1. LaCo2Ge2 (I4/mmm): DFT-PBE net magnetic moment μ 0.00 μB per atom